beta-Si₃N₄, tin on the silicon site, 1E20 defects/cm3 of charge -2, Sn shifted off its lattice site (interstitial-like, adjacent vacancy), no phonon scattering by carriers, single-mode RTA, 300 K
functional: PBEsol (partly with r2SCAN force constants) + T-matrix and Boltzmann transport
remark: the same calculation in r2SCAN missed its lab check on dopants that give free carriers; the defect's scattering is probably a little low; this method makes the pure crystal's conductivity far too high
phonon frequency (below which 50% of the heat is carried): 3.8 THz
phonon mean free path (below which 50% of the heat is carried): 76 nm

α-Al₂O₃ in R3̄c, nitrogen on the oxygen site, neutral charge state, 1 unpaired electron, defect concentration 1 × 10²⁰ cm⁻³, T = 300 K, RTA
functional: PBEsol (partly with r2SCAN force constants) + T-matrix and Boltzmann transport
remark: the same calculation in r2SCAN missed its lab check; leaves out scattering by the defect's spin or reorientation
phonon frequency (below which 50% of the heat is carried): 4.8 THz
phonon mean free path (below which 50% of the heat is carried): 51 nm

GaInZnO₄ in R3m, aluminum on the gallium site, RTA, T = 300 K, defect concentration 1×10²⁰ cm⁻³, charge state 0, ordered model
functional: HSE06 (partly with r2SCAN force constants) + T-matrix and Boltzmann transport
remark: the same calculation in r2SCAN missed its lab check; the real, disordered material conducts heat much less well
phonon frequency (below which 50% of the heat is carried): 1.8 THz
phonon mean free path (below which 50% of the heat is carried): 180 nm

MgO, germanium on the magnesium site, charge state 0, defect concentration 1×10²⁰ cm⁻³, T = 300 K, within the RTA
functional: r2SCAN + T-matrix and Boltzmann transport
remark: this method missed its lab check
phonon frequency (below which 50% of the heat is carried): 6.3 THz
phonon mean free path (below which 50% of the heat is carried): 28 nm

4H-SiC, lanthanum on the carbon site, 4H phase, 1×10²⁰ cm⁻³ of off-center La_C(h) in the -1 charge state, 300 K, BTE-RTA without electron-phonon scattering
functional: PBEsol (partly with r2SCAN force constants) + T-matrix and Boltzmann transport
remark: the same calculation in r2SCAN missed its lab check on dopants that give free carriers; the defect's scattering is probably a little low; from a small supercell, whose images affect the defect strongly
phonon frequency (below which 50% of the heat is carried): 2.3 THz
phonon mean free path (below which 50% of the heat is carried): 440 nm

GaN, zirconium on the gallium site, +1 charge state, 1 × 10²⁰ defects per cm³, at 300 K within the relaxation time approximation, excluding scattering by free carriers
functional: PBEsol (partly with r2SCAN force constants) + T-matrix and Boltzmann transport
remark: the same calculation in r2SCAN missed its lab check on dopants that give free carriers; the defect's scattering is probably a little low; from a small supercell, whose images affect the defect strongly
phonon frequency (below which 50% of the heat is carried): 2.6 THz
phonon mean free path (below which 50% of the heat is carried): 380 nm

diamond (C), substitutional tungsten impurity, neutral charge state, spin moment 2 μB, defect density 1×10²⁰ cm⁻³, within the RTA at 300 K
functional: r2SCAN + T-matrix and Boltzmann transport
remark: this method missed its lab check; leaves out scattering by the defect's spin or reorientation
phonon frequency (below which 50% of the heat is carried): 13 THz
phonon mean free path (below which 50% of the heat is carried): 120 nm

wurtzite BeO, indium on the beryllium site, -1 charge state, 1 × 10²⁰ defects per cm³, at 300 K within the relaxation time approximation, excluding scattering by free carriers
functional: HSE06 (partly with r2SCAN force constants) + T-matrix and Boltzmann transport
remark: the same calculation in r2SCAN missed its lab check on dopants that give free carriers; the defect's scattering is probably a little low; from a small supercell, whose images affect the defect strongly
phonon frequency (below which 50% of the heat is carried): 9.6 THz
phonon mean free path (below which 50% of the heat is carried): 28 nm

bixbyite In₂O₃ in Ia3̄, aluminum on the indium site, indium site of point symmetry S₆, charge-neutral, defect density 1e20 cm⁻³, 300 K, single-mode relaxation-time approximation
functional: PBEsol (partly with r2SCAN force constants) + T-matrix and Boltzmann transport
remark: the same calculation in r2SCAN missed its lab check
phonon frequency (below which 50% of the heat is carried): 1.5 THz
phonon mean free path (below which 50% of the heat is carried): 120 nm

Si, substitutional nitrogen impurity, 1×10²⁰ cm⁻³ neutral defects, each with 1 unpaired electron and nitrogen relaxed off-center, at 300 K in the relaxation time approximation
functional: HSE06 (partly with r2SCAN force constants) + T-matrix and Boltzmann transport
remark: the same calculation in r2SCAN missed its lab check; leaves out scattering by the defect's spin or reorientation; from a small supercell, whose images affect the defect strongly
phonon frequency (below which 50% of the heat is carried): 1.5 THz
phonon mean free path (below which 50% of the heat is carried): 1700 nm

zinc-blende InP in F-43m, Se on P's site, charge +1, no free-carrier scattering, 1e20 defects/cm³, 300 K, relaxation-time approximation
functional: HSE06 (partly with r2SCAN force constants) + T-matrix and Boltzmann transport
remark: the same calculation in r2SCAN missed its lab check on dopants that give free carriers; the defect's scattering is probably a little low
phonon frequency (below which 50% of the heat is carried): 1.4 THz
phonon mean free path (below which 50% of the heat is carried): 430 nm

cubic BN, sulfur on the nitrogen site, +1 charge state, 1 × 10²⁰ defects per cm³, at 300 K within the relaxation time approximation, excluding scattering by free carriers
functional: PBEsol (partly with r2SCAN force constants) + T-matrix and Boltzmann transport
remark: the same calculation in r2SCAN missed its lab check on dopants that give free carriers; the defect's scattering is probably a little low
phonon frequency (below which 50% of the heat is carried): 7.6 THz
phonon mean free path (below which 50% of the heat is carried): 420 nm

β-Ga2O3 in C2/m, Cl on O's site, threefold (two octahedral Ga neighbors) O site, charge +1, no free-carrier scattering, 1e20 defects/cm³, 300 K, relaxation-time approximation
functional: PBEsol (partly with r2SCAN force constants) + T-matrix and Boltzmann transport
remark: the same calculation in r2SCAN missed its lab check on dopants that give free carriers; the defect's scattering is probably a little low
phonon frequency (below which 50% of the heat is carried): 2.1 THz
phonon mean free path (below which 50% of the heat is carried): 78 nm

AlN, germanium on the aluminum site, +1 charge state, 1 × 10²⁰ defects per cm³, at 300 K within the relaxation time approximation, excluding scattering by free carriers
functional: r2SCAN + T-matrix and Boltzmann transport
remark: this method missed its lab check on dopants that give free carriers; the defect's scattering is probably a little low
phonon frequency (below which 50% of the heat is carried): 3.6 THz
phonon mean free path (below which 50% of the heat is carried): 400 nm

AlAs, vacant Al lattice site, -3 charge state, 1 × 10²⁰ defects per cm³, at 300 K within the relaxation time approximation, excluding scattering by free carriers
functional: r2SCAN + T-matrix and Boltzmann transport
remark: this method missed its lab check on dopants that give free carriers; the defect's scattering is probably a little low; the change in the bonds probably reaches beyond the atoms calculated; a lower structure may have been missed; this charge state may not be the stable one
phonon frequency (below which 50% of the heat is carried): 1.5 THz
phonon mean free path (below which 50% of the heat is carried): 340 nm

Ge, copper interstitial defect, +1 charge state, 1 × 10²⁰ defects per cm³, at 300 K within the relaxation time approximation, excluding scattering by free carriers
functional: r2SCAN + T-matrix and Boltzmann transport
remark: this method missed its lab check on dopants that give free carriers; rough, as an atom is too loosely held to be harmonic
phonon frequency (below which 50% of the heat is carried): 1.3 THz
phonon mean free path (below which 50% of the heat is carried): 420 nm

GaAs, hydrogen interstitial defect, -1 charge state, 1 × 10²⁰ defects per cm³, at 300 K within the relaxation time approximation, excluding scattering by free carriers
functional: PBEsol (partly with r2SCAN force constants) + T-matrix and Boltzmann transport
remark: the same calculation in r2SCAN missed its lab check on dopants that give free carriers; the defect's scattering is probably a little low; from a small supercell, whose images affect the defect strongly
phonon frequency (below which 50% of the heat is carried): 1.2 THz
phonon mean free path (below which 50% of the heat is carried): 150 nm

wurtzite ZnO in P63mc, Ta on Zn's site, charge +3, no free-carrier scattering, 1e20 defects/cm³, 300 K, relaxation-time approximation
functional: r2SCAN + T-matrix and Boltzmann transport
remark: this method missed its lab check on dopants that give free carriers; the defect's scattering is probably a little low
phonon frequency (below which 50% of the heat is carried): 2.2 THz
phonon mean free path (below which 50% of the heat is carried): 31 nm

InAs, germanium on the indium site, +1 charge state, 1 × 10²⁰ defects per cm³, at 300 K within the relaxation time approximation, excluding scattering by free carriers
functional: r2SCAN + T-matrix and Boltzmann transport
remark: this method missed its lab check on dopants that give free carriers; the defect's scattering is probably a little low; the host's gap nearly or wholly closes in this functional
phonon frequency (below which 50% of the heat is carried): 1.0 THz
phonon mean free path (below which 50% of the heat is carried): 410 nm

zinc-blende BP in F4̄3m, arsenic on the boron site, +2 charge state, 1 × 10²⁰ defects per cm³, at 300 K within the relaxation time approximation, excluding scattering by free carriers
functional: HSE06 (partly with r2SCAN force constants) + T-matrix and Boltzmann transport
remark: the same calculation in r2SCAN missed its lab check on dopants that give free carriers; from a small supercell, whose images affect the defect strongly
phonon frequency (below which 50% of the heat is carried): 3.4 THz
phonon mean free path (below which 50% of the heat is carried): 400 nm